First-principles data

- Tl2GeSe3 (space group P-1), B substitutional on Ge, site fraction 1/6: vdW-DF-C09 (remark: doubtful: it includes the strain energy of another functional's geometry) substitution energy 0.66 eV
- TiSn2O6 (space group P42/mnm), Cl substitutional on O (site 2 of 2), site fraction 1/24: SevenNet-l3i5 (machine-learned potential) substitution energy 3.21 eV